DFT (LDA) run on TiGeSi2O8 (space group Immm, #71), (100) biaxial strain, ε = +2% finished: average electron effective mass = 1.01 m_0
DFT-r2SCAN run on Se (space group Pm-3m, #221) finished: density of electronic states g(E) within roughly 0.2 eV on either side of the Fermi level = 0.460 states/eV per atom, average vF = 16.78 10⁵ m/s